DFT results

Q: What does r²SCAN give for neutral Ti(Zn) in Zn2TiO4 [Fd-3m, #227] (28-atom cell)?
A: The net spin moment of the cell is 2 μB and the largest spin moment on one atom is 1.001 μB.

Task: estimate the HSE06 result for Y3GeTe2 [Immm, #71].
Answer: density of states within about 0.4 eV of the Fermi level 0.289 states/eV per atom

Q: What does MACE-MPA-0 (machine-learned potential) give for a neutral Zr-on-Y antisite in Y4ZrN5 [I4/m] (30-atom cell, from the pure elements)?
A: The defect formation energy is 0.14 eV.

Task: estimate the r²SCAN result for ScMnGe [P31m, #157].
Answer: density of states within about 0.4 eV of the Fermi level 0.639 states/eV per atom, spin polarisation near the Fermi level -34.38 % and largest spin moment on one atom 3.788 μB

Q: What does HISS give for the (11-20) surface of LaRu [P63/mmc] (7.3 Å film)?
A: The calculated band gap is 0.00 eV.

Q: What does r2SCAN+D3(BJ) give for Bi6SeS5Te3 [Cm, #8]?
A: The volume is 29.2 Å³ per atom.

Q: What does PBEsol give for Co3Rh2PtNi2 [Cm, #8]?
A: The energy of formation is 0.03 eV per atom.

Q: What does r2SCAN+D3(BJ) give for a (110)-oriented ZrGe surface [Pnma, #62] (5.1 Å film)?
A: The surface energy is 1.76 J/m².